Formula, Space group, Functional, Result
Pt₃Ru₅, P-6m2, PET-OMAD-S (machine-learned potential), lowest optical phonon at the zone centre (negative if imaginary) 23.86 cm⁻¹
F₂SeTeY₂, C2/m, DD-RSH-CAM, theoretical smallest direct gap 2.046 eV